Calculated properties

CoPt2Cu2 [R-3m] by EAM (force field) -> K_0 169 GPa
Co2CuSn4(10-11) [R-3m], 7.0 Å thin film by vdW-DF-C09 (remark: doubtful: it includes the strain energy of another functional's geometry) -> γ_surf 1.28 J m⁻²
corundum (aluminum(III) oxide), copper replacing aluminum, substituted fraction x = 1/16 by PBEsol+U -> total spin moment m_s of the cell 2 μB, largest on-site spin moment 0.920 μB
VW5Mo6 [Immm] by hybrid DFT (HSE06) -> electronic density of states near the Fermi level (within about 0.4 eV) 0.373 states/eV per atom
CdZn2Se3 [I-4m2], neutral vacancy on the selenium sublattice (next to 2 Cd and 2 Zn), 30-atom cell, chemical potentials of the pure elements by hybrid DFT (HSE06) -> formation energy E_f 2.91 eV
Li2HgBr4 [I-4] by DFT (LDA) -> mean atomic volume 26.2 Å³/atom
AgP3O8 [C2/m], platinum replacing silver, substituted fraction x = 1/4 by hybrid DFT (HSE06) -> substitution energy E_sub 2.47 eV
Mg2PbSe2Te [Cmc21] by SevenNet-0 (machine-learned potential) -> K_0 36 GPa
iron diboride, (10-10)-oriented slab, roughly 10 Å in thickness, outermost Fe sites occupied by Co by SCAN+rVV10 -> electron work function 4.82 eV
D024 TiPt3, lanthanum replacing titanium (site 2 of 2), substituted fraction x = 1/8 by MS-B86bl (remark: doubtful: it includes the strain energy of another functional's geometry) -> substitution energy E_sub 1.45 eV
Ba2VO4 [I4/mmm] by hybrid DFT (HSE06) -> calculated electronic band gap 2.15 eV
MAX-phase Ti2GaN, indium replacing titanium, 2.78% In substitution by HISS -> electronic density of states near the Fermi level (within about 0.4 eV) 0.292 states/eV per atom
ordered LaP0.2Sb0.8(001) [I4/mmm], 15.9 Å thin film by r2SCAN+D4 -> electron work function 3.77 eV
ScPd6Sn2 [P-62m] by HSE12s -> calculated electronic band gap 0.00 eV
La2Nb2O5S2 [I4/mmm], neutral vacancy on the niobium sublattice, 33-atom supercell by DFT (r2SCAN) -> electronic density of states near the Fermi level (within about 0.4 eV) 0.077 states/eV per atom
AgP2F12 [P-1] by rVV10 (remark: doubtful: the average over energy may be far from the value at the Fermi level itself, and can even change the other way) -> electronic density of states near the Fermi level (within about 0.4 eV) 0.222 states/eV per atom